r2SCAN predicts that a P(As) (q = 0) center (next to 2 Nb and 4 Ta) in Ta2Nb4As3P3 (Cm) (36-atom supercell) has an average outward displacement of the defect's nearest neighbors of -0.046 Å and a maximum atomic displacement in the host lattice of 0.048 Å.